With transition-state theory on HSE06-D3(BJ)//r²SCAN+rVV10, we obtain for bis(ethylbenzene)molybdenum adsorbed on a full inhibitor layer of trimethoxy(propyl)silane (bound by Si(nPr)(OMe)3 + H* → SiC5H13O2* + CH4O; 2.8 per nm²), less one molecule per cell, on amorphous SiO2 with 4.1 OH per 100 Å² of surface (surface cell area 1.45 nm²) (remark: not checked against measurements; one patch of a glass that a learned potential made; the slab has a lower form; with estimated vibrations) an Arrhenius activation energy for molecular desorption (250 °C) of 0.82 eV, a lg(k_des/s⁻¹), molecular desorption, T = 150 °C of 8.7, a lg(k_des/s⁻¹), molecular desorption, T = 250 °C of 10.6 and a lg(k_des/s⁻¹), molecular desorption, T = 350 °C of 11.8.
Calculations on butanethiol adsorbed on β-Si3N4(0001) with surface group densities of 6.0 nm⁻² (OH) and 6.0 nm⁻² (NH) (surface cell area 1.50 nm²) with transition-state theory on rev-vdW-DF2//r²SCAN+rVV10 (remark: not checked against measurements; the slab has a lower form) yield an Arrhenius activation energy for molecular desorption (250 °C) of 0.43 eV, a lg(k_des/s⁻¹), molecular desorption, T = 150 °C of 11.9 and a lg(k_des/s⁻¹), molecular desorption, T = 250 °C of 12.9.
With transition-state theory on optB88-vdW//r²SCAN+rVV10, we obtain for bis(diethylamino)silane adsorbed on a full inhibitor layer of butanethiol (bound by BuSH → C4H9* + S* + ½ H2; 2.7 per nm²), less one molecule per cell, on clean W(110) surface (surface cell area 1.48 nm²) (remark: not checked against measurements; with estimated vibrations) an Arrhenius activation energy for molecular desorption (250 °C) of 2.74 eV, a lg(k_des/s⁻¹), molecular desorption, T = 150 °C of -12.2, a lg(k_des/s⁻¹), molecular desorption, T = 250 °C of -5.9 and a lg(k_des/s⁻¹), molecular desorption, T = 350 °C of -1.7.
With transition-state theory on optB88-vdW//r²SCAN+rVV10, we obtain for (cyclopentadienyl)tris(dimethylamido)hafnium adsorbed on a full inhibitor layer of butyltrihydroxysilane (bound by Si(nBu)(OH)3 + OH* → SiC4H11O3* + H2O; 4.2 per nm²) on amorphous HfO2 with 6.7 OH per nm² (1.19 nm² cell) (remark: not checked against measurements; one patch of a glass that a learned potential made; the reference layer relaxed to a lower form; with estimated vibrations) an Arrhenius activation energy for molecular desorption (250 °C) of 0.99 eV, a lg(k_des/s⁻¹), molecular desorption, T = 150 °C of 7.3, a lg(k_des/s⁻¹), molecular desorption, T = 250 °C of 9.6 and a lg(k_des/s⁻¹), molecular desorption, T = 350 °C of 11.1.
Calculations on MoCl5 adsorbed on a full inhibitor layer of pivalic acid (bound by tBuCOOH + OH* → C5H9O2* + H2O; 3.6 per nm²), less one molecule per cell, on amorphous Al2O3 with 7.2 OH per 100 Å² of surface (surface cell area 1.11 nm²) with transition-state theory on HSE06-D3(BJ)//r²SCAN+rVV10 (remark: not checked against measurements; one patch of a glass that a learned potential made; the slab has a lower form; with estimated vibrations) yield an Arrhenius activation energy for molecular desorption (400 °C) of 0.80 eV, a lg(k_des/s⁻¹), molecular desorption, T = 250 °C of 8.8, a lg(k_des/s⁻¹), molecular desorption, T = 400 °C of 10.5 and a lg(k_des/s⁻¹), molecular desorption, T = 550 °C of 11.6.
Calculations on (cyclopentadienyl)tris(dimethylamido)hafnium adsorbed on a full inhibitor layer of acetylacetone (enol) (bound by Hacac → C5H7O2* + ½ H2; 2.5 per nm²) on clean Ru(0001) surface (surface cell area 1.57 nm²) with transition-state theory on rev-vdW-DF2//r²SCAN+rVV10 (remark: not checked against measurements; with estimated vibrations) yield an Arrhenius activation energy for molecular desorption (250 °C) of 0.75 eV, a lg(k_des/s⁻¹), molecular desorption, T = 150 °C of 10.1, a lg(k_des/s⁻¹), molecular desorption, T = 250 °C of 11.8 and a lg(k_des/s⁻¹), molecular desorption, T = 350 °C of 13.0.